Computed values

crystal	theory	distance to the nearest Au atom (at the easiest hop's saddle) [Å]	height above the clean surface's outermost atom (at the easiest hop's saddle) [Å]	Bader charge (at the easiest hop's saddle) [e]	magnitude of its Hirshfeld spin moment (at the easiest hop's saddle) [μB]
a single Zr adatom on Au(100)	r2SCAN+rVV10	2.51	1.55	1.52	0.82